First-principles data

amorphous InGaZnO4 of low density (5.53 g/cm³), In atom (neighbours O at 2.06, 2.07, 2.11 and 2.38 Å; H at 1.99 Å; nearest metal Zn at 3.21 Å; 1.99 Å from the defect) at interstitial H (charge -1; as H on metal; nearest metals In at 2.0 Å, In at 2.0 Å, Zn at 2.4 Å, Zn at 2.9 Å and In at 3.1 Å) | r²SCAN ΔSCF (remark: not checked against measurements; a learned potential made the glass; usually not the lowest form at this charge; without the cell's charged background, about 0.2 eV higher per unit of positive charge) | In 3d chemical shift in binding energy, referenced to the average of all In sites in the defect-free film: 0.00 eV